Computed values

Compound & Symmetry & Theory & Calculated Eg [eV] \\
\hline
monoclinic NaTlCoCl₄ & P2₁/m & HSE06 & 4.35 \\
cubic Mn₂AuSe₄ & Fd3̄m & r2SCAN & 0.00 \\
monoclinic Cs₂Ag₂PbF₆ & C2/m & HSE06 & 4.28 \\
Ba2MgFeO6 & Fm-3m & HSE06 & 0.00 \\
rhombohedral KIn₂PuBr₆ & R3 & HSE06 & 2.87 \\
rhombohedral GaSn₂Bi & R3m & HSE06 & 0.00 \\
triclinic BaAgCr₂O₈ & P1̄ & HSE06 & 1.89 \\
monoclinic HfVTe₄ & C2/m & HSE06 & 0.00 \\
tetragonal Ba₃BeON₂ & P4/mmm & r2SCAN & 0.78 \\
orthorhombic LaMgInTe₃ & Cmcm & HSE06 & 1.71 \\
Li2FeP2O7 & P21 & HSE06 & 4.18 \\
tetragonal Ba₂CuWO₆ & I4/mmm & HSE06 & 3.70 \\
triclinic K₄CuP₂S₈ & P1̄ & HSE06 & 1.92 \\
LaNiO2(O2) & P-1 & r2SCAN+U & 1.08 \\
hexagonal Sc₃Au₂Hg₃ & P6̄2m & r2SCAN & 0.00 \\
C10H18O4S2 & P21/c & HSE06 & 5.91 \\
hexagonal ScBe₅ & P6/mmm & r2SCAN & 0.00 \\
PbSn3Te4 & Cmmm & GW (G0W0 from HSE06) & 0.31 \\
rhombohedral PaHTeSe & R3m & r2SCAN+rVV10 & 1.08 \\
monoclinic La₂Ru₂CP₂ & C2/m & HSE06 & 0.00 \\
Hg2Ge2AsP3 & C2 & HSE06 & 0.49 \\
orthorhombic MgGaBO₄ & Cmcm & HSE06 & 4.91 \\
monoclinic Ta₂SeS₂ & P2₁/m & HSE06 & 0.00 \\
orthorhombic Cu₂CoSe₄ & Imma & HSE06 & 0.00 \\